First-principles data

With r2SCAN+rVV10 with HSE06 band edges, we obtain for the point defect Ge_As in As2SeS2 (P2_1/c, monoclinic) (Wyckoff 4e, x = 0.29, y = 0.67, z = 0.98) a zero phonon line (electron capture at charge 0) of 1.06 eV, a relaxation energy (electron capture at charge 0) of 0.35 eV, a mean phonon energy (electron capture at charge 0) of 30 meV, a lower bound on the Huang Rhys factor (electron capture at charge 0) of 11.5, a classical barrier to nonradiative capture (electron capture at charge 0) of 0.36 eV and an emission peak if radiative (electron capture at charge 0) of 0.71 eV.
Calculations on Y on Ta's site in M'-YTaO4 (P2/c) with r2SCAN with HSE06 band edges (remark: further charges may be stable) yield a zero phonon line (electron capture at charge -1) of 4.00 eV, a relaxation energy (electron capture at charge -1) of 1.12 eV, a mean phonon energy (electron capture at charge -1) of 53 meV, a lower bound on the Huang Rhys factor (electron capture at charge -1) of 21.1, a classical barrier to nonradiative capture (electron capture at charge -1) of 1.86 eV and an emission peak if radiative (electron capture at charge -1) of 2.88 eV.
With DFT-HSE06, we obtain for the point defect N_i in h-boron nitride a zero phonon line (electron capture at charge 0) of 3.51 eV, a relaxation energy (electron capture at charge 0) of 1.39 eV, an emission peak if radiative (electron capture at charge 0) of 2.12 eV and an emission width at 300 K (electron capture at charge 0) of 0.82 eV.
With r2SCAN with HSE06 band edges, we obtain for the point defect Er_Al in Al2CS (I-42d, tetragonal) a zero phonon line (electron capture at charge +1) of 1.65 eV, a relaxation energy (electron capture at charge +1) of 0.49 eV, a mean phonon energy (electron capture at charge +1) of 42 meV, a lower bound on the Huang Rhys factor (electron capture at charge +1) of 11.9, a classical barrier to nonradiative capture (electron capture at charge +1) of 0.67 eV and an emission peak if radiative (electron capture at charge +1) of 1.15 eV.